Computed values

## marcasite FeS2 (Pnnm), +2% biaxial strain in the (001) plane, other dimensions held
PBE results
electron effective mass: 1.49 electron masses

## LiGaO2 (Pna21), -1% uniaxial strain along [010]
PBEsol results
electron effective mass: 0.40 electron masses

## CdBr₂, 2D form
GLLB-SC results
electron effective mass: 0.44 electron masses

## AlH₃ (R3̄c, no. 167), -0.8% biaxial strain in the (0001) plane
PW91 results
electron effective mass: 0.31 electron masses

## MgCdZn₂O₄ (Cm, no. 8), +2% biaxial strain in the (001) plane
PBE results
electron effective mass: 0.16 electron masses

## cubic perovskite AgTaO₃
LDA results
electron effective mass: 0.33 electron masses

## orthorhombic NaH₂N
PBE results
electron effective mass: 0.44 electron masses

## Hf₂ZrS₆ (C2/m, no. 12)
GLLB-SC results
remark: doubtful
electron effective mass: 0.65 electron masses

## MgZn4O5 (R3m), at 20 GPa
PBEsol results
electron effective mass: 0.20 electron masses

## WMo₃O₁₂ (Pm, no. 6), +5.4% shear strain between [100] and [001]
rev-vdW-DF2 results
electron effective mass: 0.89 electron masses

## CdSn2ZnO4 (Imm2), at 3 GPa
rev-vdW-DF2 results
electron effective mass: 0.70 electron masses

## Rb₃K₃Ag₂O₂ (P4mm, no. 99)
r2SCAN results
remark: doubtful
electron effective mass: 0.35 electron masses